DFT results

Q: What does PBEsol give for Cd4Sn2STe5 (P3m1)?
A: The incompressibility is 56 GPa.

Task: estimate the PBEsol result for ZrTaHf6 (Amm2).
Answer: incompressibility 117 GPa